Compound & Symmetry & Case & Method & DOS within ~0.2 eV of E$_F$ [states/eV per atom] \\
\hline
Ba$_6$CaMg (100) surface & I4/mmm & thickness t = 15.9 Å & GGA-PBEsol & 1.617 \\
InSe & - & (001) slab, thickness of about 9 Å, with substitution of the outermost In by Ga & GGA-PBEsol & 0.410 \\